Computed values

crystal & case & theory & remark & result \\
\hline
hydrogenated silicon-rich silicon nitride (SRN, a-SiN:H, H atomic fraction 13%) represented by Si52N56H16 & one H2O molecule, lowest-energy interstitial site of one cell, centre 2.38 Å from the nearest pristine host atom, shortest contact with the host H···N 2.06 Å, static configuration & r2SCAN+rVV10 & the glass is a bond-switching model; for the intact gas, which may also react with the glass & sum of the net Bader charges of the molecule's atoms -0.02 e; longest molecular bond length 0.978 angstrom; max. atomic displ. (host atoms) 0.15 angstrom; deformation energy of the glass 0.06 eV \\
C segregant at the coincidence interface between Ir(111) and β-Si3N4(0001) & 1 solute per 1.60 nm², 25:3 surface unit cell match, twist angle 30°, Si3N4 strain 3.2% and 3.2% & r2SCAN & not checked against measurements; an idealized interface, with no sites tried inside the Si3N4; includes a transfer of charge that parted faces wouldn't have & bulk-to-free-surface segregation energy of an interstitial solute, bulk Ir to Si3N4 fracture surface (negative ⇒ segregation favoured) -1.35 eV \\
CHNH2* on Ni(111) & - & RPBE//rev-vdW-DF2 & the same calculation in rev-vdW-DF2 missed its lab check & formation energy E_f with respect to gaseous CH4, NH3 and H2 1.98 eV \\
C_B–H_ad complex in free-standing monolayer h-BN & - & r2SCAN+rVV10 with spin–orbit coupling & the same atoms are lower as another defect; one charge is never the lowest in HSE06 (negative U); the conduction band edge is a weakly bound state; such values missed their lab check & E_CBM - E(2+/1+) 6.18 eV \\
gaseous CdMe & name: methylcadmium & ωB97M-V//ωB97X-D3(BJ) & - & Cd 5s component of the MO hosting the attached electron after geometry relaxation of the anion 48 %; C 2p component of the MO hosting the attached electron after geometry relaxation of the anion 28 %; C 2s component of the MO hosting the attached electron after geometry relaxation of the anion 6 %; contribution from outside the free atoms' occupied shells to the extra electron's orbital in the optimised anion 17 %; RMS radius of the excess-electron orbital in the relaxed anion 2.5 angstrom \\
Ga dangling bond back-bonded to three N atoms near the Al2O3/Al0.25Ga0.75N(0001) interface & 0.9 Å into the Al0.25Ga0.75N from interface 1, the Ga face, (0001), of Al0.25Ga0.75N against Al2O3, total charge 0, reaction: Ga• + HF → Ga-F + H & RPBE + transition-state theory with a kT/h prefactor & one path at one site in one model; the released atom ends up bonded, not free; the reactants have a lower arrangement; not checked against measurements & decadic logarithm of the forward rate constant in 1/s, corrected for zero-point energy, at 125 °C 4.9; decadic logarithm of the forward rate constant in 1/s, corrected for zero-point energy, at 400 °C 8.4 \\
amorphous indium gallium zinc oxide with an atomic ratio of In:Ga:Zn = 2:1:1 & In atom (bonded to 6 O at 2.13 to 2.39 Å), pristine, quenched model 2 & HSE06 on r2SCAN geometries & such values missed their lab check, which had only other elements; a learned potential made the glass & ¹¹⁵In NQCC (C_Q) 150 MHz \\
single-silanol-terminated (101) surface of α-cristobalite SiO2 with a hydroxyl density of 4.9 nm⁻² & etch step (*O)3SiH + HCl(g) → (*O)3SiCl + H2(g) (HCl replacing H), 1.63 nm² slab model & r2SCAN+rVV10 & - & position of the slab's highest occupied electronic level after the step and loss of any gaseous product (vacuum level set to zero) -8.11 eV; slab LUMO energy vs. vacuum after reaction, with any gas-phase product removed -1.54 eV; Δμ per cell along the outward normal (final minus initial surface, any gaseous product removed) -0.13 e Å \\
Al(CH3)3(a) + MoBr4(a) → Al(CH3)3Br(a) + MoBr3(a) on a Mo(110) surface & - & r2SCAN+rVV10//rev-vdW-DF2 & the same calculation in rev-vdW-DF2 missed its lab check; close to its periodic image, so may depend on the cell's size; only an estimate, as no saddle converged; a reactant or product has no intact minimum & ETS − EIS, with the reactants adsorbed separately as the initial state 0.31 eV \\
gaseous Sb(CF3) & name: (trifluoromethyl)antimony & binary-encounter-Bethe (BEB) theory on Hartree-Fock orbitals with an ωB97M-V threshold & not checked against measurements & total cross section for ionization by electron impact at 10 eV 0.285 Å²; total cross section for ionization by electron impact at 12 eV 0.869 Å²; total cross section for ionization by electron impact at 15 eV 1.78 Å²; total cross section for ionization by electron impact at 20 eV 3.06 Å²; total cross section for ionization by electron impact at 30 eV 5.41 Å²; total cross section for ionization by electron impact at 50 eV 7.54 Å² \\
CHCHCHC adsorbed on W(110) & - & RPBE//rev-vdW-DF2 & the same calculation in rev-vdW-DF2 missed its lab check & ΔEf [CH4(g)/H2(g) reference] 3.59 eV \\
clean (0001) facet of Ru & reaction Ru(chd)(CO)3 → Ru(chd)(CO)2* + CO* (Ru(chd)(CO)3 = tricarbonyl(1,3-cyclohexadiene)ruthenium) at a full inhibitor layer of butanal (bound by butanal → C4H7O* + ½ H2; 3.8 per nm²), less one molecule per cell,, slab cell with a surface area of 1.57 nm² & r2SCAN+rVV10 & the inhibitors move aside, over an unknown barrier & TS Ru···C distance, shorter reacting contact 1.89 angstrom; reacting Ru-C distance at the transition state (longer of two) 3.00 angstrom \\
amorphous In-Ga-Zn oxide (In:Ga:Zn = 1:3:2) & O atom (bonded to 1 In, 2 Ga and 1 Zn; 2.40 Å from the defect) at an O vacancy holding two H (charge +2; as one H on metal and a hydroxyl; the missing O was bonded to 2 In and 1 Ga; nearest metals Ga at 1.9 Å, In at 2.1 Å, In at 2.2 Å, Ga at 3.2 Å and Ga at 3.2 Å) & r2SCAN & such values missed their lab check; a learned potential made the glass & nuclear quadrupole coupling constant C_Q of ¹⁷O -3.43 MHz; quadrupolar asymmetry 0.59 \\
(2×1)-reconstructed Si0.5Ge0.5(100) surface with every dimer atom capped by a single Cl & recoil ejection of SiCl from the surface, 1.22 nm² cell, 0 K, initial velocity along the outward normal given to the whole SiCl unit, which is anchored by 3 Si-Ge bonds and whose Si sits 2.03 Å below the top atom & HSE06 on r2SCAN geometries & not checked against measurements & neutral SiCl removal energy at frozen geometry 5.65 eV \\
InGaZnO4 in the amorphous phase & O atom (bonded to 1 In, 1 Ga and 1 Zn; 3.23 Å from the defect) at an O vacancy holding one H (charge -1; as H on metal; the missing O was bonded to 2 In and 2 Zn; nearest metals In at 2.0 Å, Zn at 2.0 Å, In at 2.5 Å, Zn at 2.8 Å and Ga at 3.6 Å) & r2SCAN & not checked against measurements; a learned potential made the glass; it may ionize in a larger cell; metals trap two of the electrons, and in HSE06 such forms are almost never as stable as charge +1; without the cell's charged background, about 0.2 eV higher per unit of positive charge; with the core hole its sign may differ & O 1s XPS binding energy shift (initial-state approximation) referenced to the mean of all O sites in the defect-free film -0.59 eV; defect-induced initial-state shift in the O 1s binding energy of the same atom -0.35 eV \\
intermediate IM2 in the attack of HCl on WO2(OH)-OWO2OH (a molecular model of WO3) leading to W–O cleavage in water & 3 further explicit waters, etchant at 1 mol/L, its parts already together, a path on which the metal first binds the new group; at this point: with the bond whole and a new group other than water on the metal & ωB97M-V/SMD//B3LYP-D4 & - & W(central)–O(leaving) Wiberg index 0.25; charge of the central W in Knizia's intrinsic atomic orbital scheme 1.95 e; intrinsic atomic orbital (IAO) charge of the departing oxygen -0.84 e; WBI(W–Cl, new bond) 0.63 \\